Simulation summary

r2SCAN+rVV10 predicts that tetragonal Pd5SbSe2 in I4/mmm has an average partial charge on palladium by Bader partitioning of -0.07 e, an average partial charge on antimony by Bader partitioning of 0.69 e and an average partial charge on selenium by Bader partitioning of -0.16 e.
r²SCAN predicts that monoclinic Co4AsP3 in Pm has an average partial charge on cobalt by Bader partitioning of 0.23 e, an average partial charge on arsenic by Bader partitioning of -0.11 e and an average partial charge on phosphorus by Bader partitioning of -0.27 e.
r²SCAN predicts that rhombohedral YBi3Ru4O14 in R-3m has an average partial charge on yttrium by Bader partitioning of 2.27 e, an average partial charge on bismuth by Bader partitioning of 2.00 e, an average partial charge on ruthenium by Bader partitioning of 1.87 e and an average partial charge on oxygen by Bader partitioning of -1.12 e.
r²SCAN predicts that orthorhombic Sr2GaAlS5 in Cmc21 has an average partial charge on strontium by Bader partitioning of 1.54 e, an average partial charge on gallium by Bader partitioning of 1.31 e, an average partial charge on aluminum by Bader partitioning of 2.31 e and an average partial charge on sulfur by Bader partitioning of -1.34 e.
r2SCAN+rVV10 gives C7H12ClCuN5O6 in P-1 an average partial charge on copper by Bader partitioning of 1.16 e, an average partial charge on carbon by Bader partitioning of 1.04 e, an average partial charge on oxygen by Bader partitioning of -1.12 e, an average partial charge on nitrogen by Bader partitioning of -1.11 e, an average partial charge on hydrogen by Bader partitioning of 0.37 e and an average partial charge on chlorine by Bader partitioning of -0.67 e.
r2SCAN+rVV10 gives triclinic C5H4LiNO3S in P-1 an average partial charge on lithium by Bader partitioning of 0.91 e, an average partial charge on carbon by Bader partitioning of 0.19 e, an average partial charge on oxygen by Bader partitioning of -1.44 e, an average partial charge on nitrogen by Bader partitioning of -1.34 e, an average partial charge on hydrogen by Bader partitioning of 0.09 e and an average partial charge on sulfur by Bader partitioning of 3.45 e.
r2SCAN+rVV10 gives trigonal W3MoTe2Se4S2 in P3m1 an average partial charge on tungsten by Bader partitioning of 1.11 e, an average partial charge on molybdenum by Bader partitioning of 1.07 e, an average partial charge on tellurium by Bader partitioning of -0.31 e, an average partial charge on selenium by Bader partitioning of -0.56 e and an average partial charge on sulfur by Bader partitioning of -0.76 e.
r2SCAN+rVV10 predicts that monoclinic K2CaCl6 in C2/m has an average partial charge on potassium by Bader partitioning of 0.86 e, an average partial charge on calcium by Bader partitioning of 1.61 e and an average partial charge on chlorine by Bader partitioning of -0.56 e.
r2SCAN+U predicts that triclinic Tl2CuCo3F12 in P1 has an average partial charge on thallium by Bader partitioning of 0.92 e, an average partial charge on copper by Bader partitioning of 1.46 e, an average partial charge on cobalt by Bader partitioning of 1.85 e and an average partial charge on fluorine by Bader partitioning of -0.74 e.
r²SCAN predicts that monoclinic Ca6PtAg3 in P21/m has an average partial charge on calcium by Bader partitioning of 1.27 e, an average partial charge on platinum by Bader partitioning of -2.29 e and an average partial charge on silver by Bader partitioning of -1.77 e.
r2SCAN+rVV10 predicts that triclinic C8H8ClCuN2 in P-1 has an average partial charge on nitrogen by Bader partitioning of -1.33 e, an average partial charge on hydrogen by Bader partitioning of 0.12 e, an average partial charge on copper by Bader partitioning of 0.58 e, an average partial charge on carbon by Bader partitioning of 0.23 e and an average partial charge on chlorine by Bader partitioning of -0.66 e.
r²SCAN gives Y4RuCu2Zn in R-3m an average partial charge on yttrium by Bader partitioning of 1.50 e, an average partial charge on ruthenium by Bader partitioning of -2.14 e, an average partial charge on copper by Bader partitioning of -1.27 e and an average partial charge on zinc by Bader partitioning of -1.33 e.
r²SCAN gives tetragonal ScHf2Ni3 in P4/mmm an average partial charge on scandium by Bader partitioning of 1.50 e, an average partial charge on hafnium by Bader partitioning of 1.44 e and an average partial charge on nickel by Bader partitioning of -1.46 e.
r²SCAN gives tetragonal Sc2FePd in P4/mmm an average partial charge on scandium by Bader partitioning of 1.45 e, an average partial charge on iron by Bader partitioning of -1.38 e and an average partial charge on palladium by Bader partitioning of -1.52 e.
r2SCAN+rVV10 predicts that monoclinic Sr2SnS4 in P21/c has an average partial charge on strontium by Bader partitioning of 1.57 e, an average partial charge on tin by Bader partitioning of 1.53 e and an average partial charge on sulfur by Bader partitioning of -1.17 e.
r²SCAN predicts that rhombohedral La3MgFe8 in R3m has an average partial charge on lanthanum by Bader partitioning of 0.95 e, an average partial charge on magnesium by Bader partitioning of 1.49 e and an average partial charge on iron by Bader partitioning of -0.54 e.
r²SCAN gives tetragonal Ti3Mn4Ga in P4/mmm an average partial charge on titanium by Bader partitioning of 1.04 e, an average partial charge on manganese by Bader partitioning of -0.66 e and an average partial charge on gallium by Bader partitioning of -0.49 e.
r2SCAN+rVV10 predicts that orthorhombic Zr3TiBi4 in Pmmn has an average partial charge on zirconium by Bader partitioning of 1.20 e, an average partial charge on titanium by Bader partitioning of 1.08 e and an average partial charge on bismuth by Bader partitioning of -1.17 e.
r²SCAN gives hexagonal TiRuP in P-62m an average partial charge on titanium by Bader partitioning of 1.49 e, an average partial charge on ruthenium by Bader partitioning of -0.45 e and an average partial charge on phosphorus by Bader partitioning of -1.04 e.
r2SCAN+rVV10 predicts that monoclinic bismuth triselenide (Bi2Se3) in P21/m has an average partial charge on bismuth by Bader partitioning of 1.12 e and an average partial charge on selenium by Bader partitioning of -0.75 e.
r²SCAN predicts that orthorhombic Zr3NiIr2GaAl2 in Amm2 has an average partial charge on zirconium by Bader partitioning of 1.67 e, an average partial charge on nickel by Bader partitioning of -2.29 e, an average partial charge on iridium by Bader partitioning of -2.66 e, an average partial charge on gallium by Bader partitioning of -0.18 e and an average partial charge on aluminum by Bader partitioning of 1.40 e.
r²SCAN predicts that Ti3PdC in Cmcm has an average partial charge on titanium by Bader partitioning of 1.35 e, an average partial charge on palladium by Bader partitioning of -1.88 e and an average partial charge on carbon by Bader partitioning of -2.16 e.
r2SCAN+U predicts that tetragonal Ga2NpCl6 in P42/mnm has an average partial charge on gallium by Bader partitioning of 0.80 e, an average partial charge on neptunium by Bader partitioning of 2.35 e and an average partial charge on chlorine by Bader partitioning of -0.66 e.
r2SCAN+U+rVV10 predicts that triclinic MgCoCl4·8H2O in P-1 has an average partial charge on magnesium by Bader partitioning of 1.78 e, an average partial charge on cobalt by Bader partitioning of 1.36 e, an average partial charge on oxygen by Bader partitioning of -1.26 e, an average partial charge on hydrogen by Bader partitioning of 0.62 e and an average partial charge on chlorine by Bader partitioning of -0.73 e.